Calculated properties

trigonal Cu$_2$HfP$_2$ (copper hafnium phosphide) (space group P$\bar{3}$m1, no. 164) was studied in optB88-vdW, where its computed electronic band gap equals 0.00 eV.

Within PBEsol, tetragonal LaTi$_2$Mn$_3$ intermetallic (space group P4/mmm, no. 123) is found to have a transverse wave speed c$_T$ in a polycrystalline solid of 2.164 km/s and a θ$_D$ from the mean sound velocity of 288.9 K.

tetragonal ordered Au$_3$Ta$_{0.5}$Nb$_{0.5}$S$_4$ (space group P$\bar{4}$m2, no. 115) was studied in PBEsol, where its m$_h$* (harmonic average over directions) equals 0.487 mₑ, its polycrystalline shear modulus in the Voigt-Reuss-Hill approximation equals 21.37 GPa, its E$_{Hill}$ equals 54.81 GPa, its elastic modulus C$_{11}$ equals 68.79 GPa, its elastic modulus C$_{12}$ equals 37.95 GPa and its elastic modulus C$_{13}$ equals 19.18 GPa.

Within HSE12, ZnMoN2 (space group P63/mmc) (+1% biaxial strain in the (0001) plane) is found to have a computed E$_g$ (direct) of 2.640 eV.